Calculated properties

1. HfO2 in Pca21, F on O's site next to Sc on Hf's site, charge +1, spin 1/2, on the O site with 3 Hf at a mean 2.10 Å, about C1 symmetry, nucleus: O with 3 Hf at 2.06 to 2.14 Å, 2.67 Å from the atom with the most spin: hybrid DFT (HSE06) (remark: a lower, rearranged state exists; the electron may be partly the host's own) integrated p spin density inside the atomic PAW sphere 0.035 electrons